According to DFT-r2SCAN, Na₃HfF₈ in Cmcm, #63 has a calculated minimum vertical gap between the valence and conduction bands of 2.42 eV and a calculated band gap in the presence of spin-orbit coupling of 2.42 eV. At the DFT-r2SCAN level, AgAsO₄ in C2/c, #15 shows a calculated minimum vertical gap between the valence and conduction bands of 1.56 eV. Experimentally, InN (P63mc) has a band gap of 0.7 eV (300 K, direct) and a band gap of 0.7 eV (wurtzite, 298 K, approximate). According to DFT-HSE06, InN (indium(III) nitride) has a calculated minimum vertical gap between the valence and conduction bands of 0.67 eV, a calculated band gap in the presence of spin-orbit coupling of 0.67 eV and a calculated SOC-corrected minimum direct gap of 0.67 eV. At the DFT-HSE06 level, KVBr₃ in P6₃/mmc, #194 shows a calculated minimum vertical gap between the valence and conduction bands of 4.07 eV.